First-principles data

Compound	Case	Method	Remark	Initial-state Ge 2p core-level binding-energy shift relative to the perfect crystal, averaged over 3 atoms 2.3 Å from the defect center [eV]	Initial-state Ge 2p core-level binding-energy shift relative to the perfect crystal, averaged over 3 atoms 3.2 Å from the defect center [eV]	Ge 2p binding energy shift relative to defect-free bulk in the initial-state approximation (single atom 3.7 Å from the defect centre) [eV]	Initial-state Ge 2p core-level binding-energy shift relative to the perfect crystal, averaged over 3 atoms 3.8 Å from the defect center [eV]	Ge 2p binding energy shift relative to defect-free bulk in the initial-state approximation (single atom 4.2 Å from the defect centre) [eV]	Initial-state Ge 2p core-level binding-energy shift relative to the perfect crystal, averaged over 3 atoms 5.0 Å from the defect center [eV]
germanium (Ge)	Al_Ge-Li_i pair, at the measured lattice, charge 0	DFT-r2SCAN	such values missed their lab check; one k-point can split like atoms by about 0.3 eV	-0.34	0.11	-0.48	0.13	-0.04	-0.08